DFT results

Compound & System & Functional & Remark & E_seg vs. substitutional solute in bulk Ru (E_seg < 0: segregation favored) [eV] \\
\hline
Y at the (10-12)[1-210] symmetric tilt grain boundary in hcp Ru & substituting for Ru 1.3 Å from the boundary plane, one solute atom per 0.69 nm² & r2SCAN & this method missed its lab check & -0.57 \\